First-principles data

crystal; symmetry; case; method; remark; result; experiment
HfTaC2(100) surface; P4/nmm; thickness t = 9.6 Å; HLE17; -; work function 4.25 eV; -
Y2Ni2Sn; Immm; (010) surface, 5.6 Å film; GGA-PBEsol; -; density of states within about 0.2 eV of the Fermi level 0.753 states/eV per atom; -
Be2ZnCd2SSe4; Cm; -; HSE; -; calculated band gap 2.57 eV; -
Zr5Sb3; P6_3/mcm; neutral point defect V(Zr) (5-fold site), supercell of 32 atoms; LDA; -; density of states within about 0.4 eV of the Fermi level 0.759 states/eV per atom; -
InP(100) surface; P4_2/mnm; thickness t = 7.2 Å; r²SCAN; -; ionization energy 5.45 eV; InP (F-43m): ionisation energy = 5.65 eV ((100) face, cleaned and annealed surface, UV photoemission)
BaIrSnGe; P4/nmm; (100) surface, 8.4 Å film; LDA; -; calculated band gap 0.00 eV; -
CdHg4STe4(010) surface; Imm2; thickness t = 11.3 Å; HSE; -; ionization energy 5.36 eV; -
stannite Cu2HgSnTe4; -; point defect Na(Hg), 1/4 substitution; PET-MAD-S 1.6 (machine-learned potential); -; substitution energy -1.09 eV; -
Y2ZnAl(110) surface; P4/mmm; thickness t = 7.5 Å; HSE; -; calculated band gap 0.00 eV; -
ZrPbO4(110) surface; I4_1/a; thickness t = 7.4 Å; SOGGA; doubtful: it includes the strain energy of another functional's geometry; surface energy 1.05 J/m²; -
ZnSnBi2(110) surface; I-42d; thickness t = 4.6 Å; SG4; -; electron affinity 3.94 eV; -
Y5Au2Sb; I4/mcm; -; r²SCAN; -; "lattice constant a 8.082 Å; lattice constant c 13.03 Å"; -
corundum-type V2O3; -; point defect Mo(V), 1/16 substitution; r²SCAN+rVV10; doubtful; "density of states within about 0.4 eV of the Fermi level 0.441 states/eV per atom; spin polarisation near the Fermi level 96.47 %; net spin moment of the cell 27 μB; largest spin moment on one atom 1.660 μB"; -
Ag2SiS3(100) surface; Cmc2_1; thickness t = 11.4 Å; HLE17; -; electron affinity 4.71 eV; -
LiNb4O6; Pmmm; -; HSEsol; -; density of states within about 0.4 eV of the Fermi level 0.190 states/eV per atom; -
B4PAs2Sb(010) surface; Cm; thickness t = 5.1 Å; r²SCAN; -; "mean distance to the nearest neighbour 2.010 Å; distance between the film's outermost nuclei 4.113 Å; shortest distance between two atoms 1.893 Å"; -
Sr3Mg2; P4/mmm; -; AM05; -; "density of states within about 0.2 eV of the Fermi level 0.888 states/eV per atom; shear modulus (Hill average) 12.97 GPa; Young's modulus (Hill average) 32.55 GPa; elastic constant C11 32.89 GPa; elastic constant C12 14.65 GPa; elastic constant C13 17.94 GPa"; -
Ni4GeSi3(010) surface; Pmn2_1; thickness t = 10.4 Å; HSE; doubtful: it includes the strain energy of another functional's geometry; surface energy 2.34 J/m²; -
La3AuGa3Ge2(10-10) surface; P-62m; thickness t = 6.3 Å; r²SCAN; -; density of states within about 0.2 eV of the Fermi level 0.332 states/eV per atom; -
MAX-phase Ti2GaC; -; vanadium-on-gallium substitution, 25% V-doped; r²SCAN-L; -; density of states within about 0.4 eV of the Fermi level 0.558 states/eV per atom; -
Sr6Cu5AgZn6; P-6; -; r²SCAN+D3(BJ); -; formation energy -0.06 eV per atom; -
Ti2Pt2Cu2InAl; P-4m2; point defect W(Ti) (14-fold site), 1/8 substitution; r²SCAN; -; substitution energy 2.69 eV; -
In2Al2SeS3; Cm; -; r²SCAN; -; volume 26.7 Å³ per atom; -
LaCu7O12; Im-3; -; PBEsol+DMFT; -; "largest lasting moment of a d shell in the paramagnet 0.158 μB; largest instantaneous moment of a d shell 0.984 μB"; -
Na3H2I; Immm; -; GGA-PBEsol; -; volume 20.0 Å³ per atom; -
Ca3LaY3Te8; R-3m; -; HSE; -; density of states within about 0.4 eV of the Fermi level 0.290 states/eV per atom; -
GdCoC; P4_2/mmc; point defect N(C), 1/8 substitution; GGA-PBEsol; -; "lattice constant a 3.575 Å; lattice constant c 6.960 Å; mean distance from the doped site to its 2 nearest neighbours 1.814 Å; change in volume per atom -0.718 %"; -
SrCu4Sn2(101) surface; I4/mcm; thickness t = 8.4 Å; rev-vdW-DF2; -; work function 4.00 eV; -
LuScMn4C4; F222; -; r²SCAN; -; density of states within about 0.4 eV of the Fermi level 0.668 states/eV per atom; -
Sr8Rh5; Pm-3m; neutral point defect V(Sr), strontium-rich, 26 atoms/cell; PET-MAD-S 1.6 (machine-learned potential); -; formation energy 1.83 eV; -
BaI4(100) surface; P-1; thickness t = 17.2 Å; r²SCAN+D3(BJ)-ATM; -; ionization energy 6.25 eV; -
TaNb4Ge3; I4/mcm; -; r²SCAN+D3(BJ); -; volume 16.4 Å³ per atom; -